Calculated properties

YCoGe$_2$(131) slab (space group Cmcm); r2SCAN; r2SCAN molecular adsorption energy of CH$_4$: -0.19 eV
NaZn$_2$AlO$_4$ (space group Pmn2$_1$), ion: Cu, by: interstitial, directions: 1; HSE06 (on a learned potential's structures, which DFT didn't relax again where its forces were small, with any size correction from that potential's own relaxations, and in HSE06's lattice); lowest barrier to long-range interstitial Cu migration with the HSE06 hybrid functional: 0.69 eV
FeTiN$_2$ (space group Pmma); r2SCAN; magnetization M: 0.00 Bohr magnetons per atom
WRe$_7$ (space group Fm$\bar{3}$m), dilute Cu dopant; r2SCAN; solution energy of Cu relative to its pure element: 0.66 eV; solution energy of Cu referenced to its chemical potential at saturation: 0.66 eV; Cu solute misfit volume ΔV: -2.6 Å^3; heat of solution at saturation minus that from the element: 0.00 eV
Ta$_2$C(010) slab (space group Cmce); r2SCAN; surface energy γ: 2.93 J/m^2
AlTiO3 (space group Cc); r2SCAN+U; magnetization M: 0.20 Bohr magnetons per atom
Ba$_2$HfO$_4$ (space group I4/mmm); an estimate of Ce³⁺'s light (r2SCAN+U ΔSCF and a learned potential's force constants, scaled to measurement); est. Ce(III) 5d-to-4f transition energy in emission: 3.17 eV
NaTa$_4$Ni$_{20}$Cu$_4$Te$_4$ (space group P4/mmm); r2SCAN+rVV10; mean specific surface energy of the Wulff polyhedron: 0.67 J/m^2; area fraction of the dominant facet family in the Wulff shape: 76 %; particle flatness (Wulff model): 5.81; particle elongation (Gibbs–Wulff construction): 1; Wulff crystal sphericity: 0.57; ΔE$_f$ (5 nm particle): -0.116 eV per atom
Zr$_2$(CN$_2$)N$_2$ (space group Immm); r2SCAN; mean atomic volume: 15.1 Å³/atom
Gd$_3$MgHO$_5$ (space group Cmc2$_1$); r2SCAN; compression modulus: 121 GPa
NaLiMgGeSe$_4$ (space group I$\bar{4}$); HSE06; computed minimum direct band gap: 3.28 eV; computed band gap with SOC: 2.90 eV
K$_3$B$_9$C$_{19}$N$_4$ (space group P$\bar{6}$m2); r2SCAN; magnetization M: 0.00 Bohr magnetons per atom
NaNbN$_2$(10$\bar{1}$4) slab (space group R$\bar{3}$m); r2SCAN; surface energy γ: 0.74 J/m^2
LiCa$_7$Cu$_8$O$_{16}$ (space group Cm); HSE06; E$_f$: -1.70 eV per atom
LiZr$_3$Pd$_2$N (space group Fd$\bar{3}$m); r2SCAN; ρ: 7.62 g/cc; energy relative to the most stable decomposition products: 22 meV/atom; cohesive energy (E$_{coh}$): 5.46 eV per atom; Fermi-level density of states: 0.48 per eV per atom
LaSbTe (space group P4/nmm); r2SCAN+D4; mean atomic volume: 31.2 Å³/atom
Sr$_4$Pt (space group Cmce); r2SCAN+rVV10; ρ: 4.02 g/cc; energy relative to the most stable decomposition products: 1 meV/atom; cohesive energy (E$_{coh}$): 3.21 eV per atom; Fermi-level density of states: 0.64 per eV per atom
Er6Mg23H (space group Fm-3m), no spin; r2SCAN; E$_f$: -0.06 eV per atom
Rb$_2$CoAs$_2$O$_7$ (space group P$\bar{4}$2$_1$m); r2SCAN+U; magnetization M: 0.00 Bohr magnetons per atom
CaSc7In8Te16 (space group C2/m); r2SCAN+rVV10; compression modulus: 38 GPa
Ta$_2$S (space group P2/c), He$_{\mathrm{i}}$; r2SCAN; change in total magnetization of the cell upon insertion of one He atom: 0.00 μB
SiO$_2$ (space group C2/m); HSE06; computed E$_g$: 7.28 eV; vs experiment: SiO2 (phase not stated): band gap = 9.0 eV (indirect)
Ac2FeAlO6 (space group Fm-3m); r2SCAN; shear modulus of elasticity: 115 GPa; elastic modulus (E): 287 GPa
Mg$_2$ZnO$_3$(100) slab (space group Cmcm); r2SCAN; surface energy γ: 1.00 J/m^2
NdB$_3$N$_4$ (space group P$\bar{6}$2c); r2SCAN; mean atomic volume: 9.0 Å³/atom
K$_2$V$_2$Mo$_2$SiO$_{12}$ (space group P2$_1$2$_1$2$_1$); r2SCAN+rVV10; compression modulus: 47 GPa
Sc$_3$CuZn$_2$N (space group P4/nmm); r2SCAN; E$_f$: -0.76 eV per atom
ordered BeTe$_{0.25}$Se$_{0.75}$ (space group Pmn2$_1$); r2SCAN; E$_f$: -0.79 eV per atom
ordered ZnSe$_{0.5}$S$_{0.5}$ (space group P$\bar{4}$m2); r2SCAN+rVV10; particle elongation (Gibbs–Wulff construction): 1; particle flatness (Wulff model): 1.01; area fraction of the dominant facet family in the Wulff shape: 67 %; mean specific surface energy of the Wulff polyhedron: 0.61 J/m^2; ΔE$_f$ (5 nm particle): -0.786 eV per atom; Wulff crystal sphericity: 0.91
HfAl$_4$C$_4$ (space group P$\bar{3}$m1); r2SCAN; mean atomic volume: 11.7 Å³/atom
Zr$_3$Si (space group P4$_2$/n); r2SCAN; particle elongation (Gibbs–Wulff construction): 1; particle flatness (Wulff model): 1.03; area fraction of the dominant facet family in the Wulff shape: 24 %; mean specific surface energy of the Wulff polyhedron: 1.91 J/m^2; ΔE$_f$ (5 nm particle): -0.292 eV per atom; Wulff crystal sphericity: 0.97
YMgF$_5$ (space group C2/c); PBEsol; computed E$_g$: 7.25 eV